Simulation summary

orthorhombic silver indium diselenide, valence-band holes; HSE06+SOC; (PF/τ)_max (300 K) 5.0 ×10¹⁰ W/(m K² s); (PF/τ)_max (600 K) 15 ×10¹⁰ W/(m K² s); (PF/τ)_max (900 K) 27 ×10¹⁰ W/(m K² s)
MgAl2Se2S2 (No. 166), T = 300 K; r2SCAN+rVV10; median velocity of phonons carrying heat along the best-conducting direction 2.3 km s⁻¹; median lifetime of the phonons responsible for heat conduction along the easiest heat-flow direction 19 ps
Cr5SnSe8 (No. 8); DFT-r2SCAN; chromium phonon band centre 207 1/cm; tin phonon band centre 49 1/cm; selenium phonon band centre 146 1/cm
MgNiGeO4 (Imma); r2SCAN+U; square root of the a-axis mean-square displacement of Ge at 298 K 0.053 Å; root-mean-square displacement of germanium atoms along b at 298 K 0.054 Å; √⟨u_c²⟩ of Ge at 298 K 0.054 Å; square root of the a-axis mean-square displacement of O at 298 K 0.066 Å; root-mean-square displacement of oxygen atoms along b at 298 K 0.067 Å; √⟨u_c²⟩ of O at 298 K 0.067 Å
lanthanum yttrium oxide (LaYO3) (No. 73); DFT-r2SCAN; square root of the a-axis mean-square displacement of La at 298 K 0.071 Å; root-mean-square displacement of lanthanum atoms along b at 298 K 0.070 Å; √⟨u_c²⟩ of La at 298 K 0.073 Å; square root of the a-axis mean-square displacement of Y at 298 K 0.068 Å; root-mean-square displacement of yttrium atoms along b at 298 K 0.068 Å; √⟨u_c²⟩ of Y at 298 K 0.065 Å
lead(II,IV) oxide (Pb3O4) (No. 55), valence-band holes; HSE06+SOC; thermopower S with 1e+18 carriers/cm³ at 600 K 504 μV K⁻¹; thermopower S with 1e+19 carriers/cm³ at 600 K 308 μV K⁻¹; thermopower S with 1e+20 carriers/cm³ at 600 K 134 μV K⁻¹; thermopower S with 1e+21 carriers/cm³ at 600 K 59 μV K⁻¹
TaIr7 (Fm-3m); DFT-r2SCAN; cell volume per atom 15 Å³ per atom
Sc2HfS5 (No. 63); DFT-r2SCAN; avg. on-site spring constant k of Sc 136 N/m; avg. on-site spring constant k of Hf 183 N/m; avg. on-site spring constant k of S 125 N/m
DyCoSn2 (No. 2); DFT-r2SCAN; dysprosium phonon band centre 84 1/cm; cobalt phonon band centre 177 1/cm; tin phonon band centre 125 1/cm
Hf2TiNi4Sb4 (I-42m); HSE06+SOC; Seebeck coefficient α at 600 K without doping 25 μV K⁻¹; Seebeck coefficient α at 900 K without doping -10 μV K⁻¹
Cu2InAlTe4 (No. 82), conduction-band electrons; HSE06+SOC; thermopower S with 1e+18 carriers/cm³ at 300 K -359 μV K⁻¹; thermopower S with 1e+19 carriers/cm³ at 300 K -197 μV K⁻¹; thermopower S with 1e+20 carriers/cm³ at 300 K -86 μV K⁻¹; thermopower S with 1e+21 carriers/cm³ at 300 K -31 μV K⁻¹
ScIn(BO3)2 (No. 148); DFT-r2SCAN; electron Fröhlich parameter αe 2.28; electron-polaron binding energy Eb 172 meV; polaron effective mass m*p (electron) 1.1 m0; hole Fröhlich coupling constant 3.73; stabilisation energy of the hole polaron 288 meV; polaron mass for holes 4.8 m0
Pm2O3 (P-3m1); DFT-r2SCAN; maximum phonon frequency 599 1/cm; maximum ωLO(Γ) 599 1/cm; arithmetic mean of the phonon frequencies 286 1/cm; Debye temperature θD from the average phonon frequency 548 K; width of the largest phonon bandgap 0 1/cm; E_ZPE 53.1 meV per atom
α-cadmium diphosphide; DFT-r2SCAN; max. polar LO freq. 465 1/cm
Ca6Te5 (No. 12); r2SCAN+rVV10; square root of the a-axis mean-square displacement of Ca at 298 K 0.120 Å; root-mean-square displacement of calcium atoms along b at 298 K 0.119 Å; √⟨u_c²⟩ of Ca at 298 K 0.121 Å; square root of the a-axis mean-square displacement of Te at 298 K 0.105 Å; root-mean-square displacement of tellurium atoms along b at 298 K 0.105 Å; √⟨u_c²⟩ of Te at 298 K 0.106 Å
Sr5Ir3O12 (No. 189); DFT-r2SCAN; slope of ω(P) for the highest-energy phonon 3.6 cm-1/GPa; Grueneisen coefficient of the highest-lying vibrational mode 0.67; smallest Gruneisen parameter of phonon modes at 50 cm-1 and above 0.4; B0 123 GPa